{"formula": "In3MoO7", "sg": "P21", "xc": "r2SCAN+U", "bulk modulus [GPa]": 160}
{"formula": "hexagonal Mn3Sn", "xc": "r2SCAN+DMFT at 600 K with a fixed double counting", "resistivity's change with a tenth of the assumed scattering rate [%]": 0.00, "paramagnet's power factor at 600 K by DMFT [μW/(cm K²)]": 0.1, "paramagnet's electronic thermal conductivity at 600 K by DMFT [W/(m K)]": 7.0}
{"formula": "Y4Zr3O12", "sg": "P-1", "xc": "Boltzmann equation in r2SCAN", "share of the lattice thermal conductivity that is tunnelling between modes in r2SCAN at 300 K [%]": 9.10, "ratio of the best direction's lattice thermal conductivity to the worst's at 300 K by the Boltzmann equation in r2SCAN": 1.37, "lattice thermal conductivity in its worst direction at 300 K by the Boltzmann equation in r2SCAN [W/(m K)]": 5.38, "mean width of the phonons, as a share of their frequency, in r2SCAN at 300 K [%]": 2.1, "mean lattice thermal conductivity at 300 K by the Boltzmann equation in r2SCAN [W/(m K)]": 6.37}
{"formula": "Sc2Cu17", "sg": "R-3m", "xc": "r²SCAN", "energy of formation [eV/atom]": -0.07}
{"formula": "MnFe5Ge3", "sg": "P-31m", "xc": "r²SCAN", "volume [Å³/atom]": 12.6}
{"formula": "CuIn3Se5", "sg": "P1", "xc": "r²SCAN", "calculated Kane energy of the transition across the least direct gap [eV]": 1.79}
{"formula": "CuIn3Sb2Te2", "sg": "P-4m2", "xc": "r²SCAN", "energy of formation [eV/atom]": -0.30}
{"formula": "Cu3TaSe2S2", "sg": "Cmm2", "xc": "r2SCAN with the gap of HSE06, with independent particles", "highest principal refractive index at 1550 nm": 2.60}